First-principles data

θ-Al2O3 (C2/m), (100) surface, 5.7 Å film by DFT (LDA) -> valence band maximum below the vacuum level 7.24 eV
Pt3SeTe5 (P31m), (10-10) surface, 6.0 Å film by DFT (PBEsol) -> WF 5.04 eV